| compound | symmetry | functional | remark | Ti₂Si–Ti₂C mixing energy (P6̄2m endmembers as reference) [meV/atom] |
|---|---|---|---|---|
| Ti₆Si₂C | P6̄2m | HSE06 | doubtful: it includes the strain energy of another functional's geometry | -81.16 |